RPBE//rev-vdW-DF2 predicts that the reaction Ir(EtCp)* + O* → Ir* + cyclo[C(CH2CH3)(O)CHCHCHCH]* on Ir(111) (remark: the saddle is only one stage's, and another may be higher; the barrier may be too low, as DFT didn't follow the whole path; DFT didn't follow the whole path) has an energy barrier measured from the isolated adsorbed reactants of 2.82 eV. RPBE//rev-vdW-DF2 gives the reaction cyclo[CH(O)CHCHCHCHCH]* + O* → cyclo[CCH(O)CHCHCHCH]* + OH* on Ru(10-11) an energy barrier measured from the isolated adsorbed reactants of 1.68 eV. r2SCAN+rVV10//rev-vdW-DF2 predicts that the reaction of adsorbed BH3 with adsorbed F to give adsorbed BH2 and adsorbed HF on Mo(110) pre-covered with 10.7 F atoms per nm² (in-plane cell area 1.12 nm²) (remark: the same calculation in rev-vdW-DF2 missed its lab check on clean surfaces' barriers; the layer rearranges into a higher form than its reference, and a lower one may exist; the layer has a lower arrangement that the search missed) has an energy barrier measured from the isolated adsorbed reactants of 1.72 eV. RPBE//rev-vdW-DF2 predicts that H abstraction from H2O* by Me-amd* yielding OH* and HMe-amd* on the (111) surface of rhodium (HMe-amd: N,N'-dimethylacetamidine, Me-amd: N,N'-dimethylacetamidinate) has an energy barrier measured from the isolated adsorbed reactants of 0.70 eV.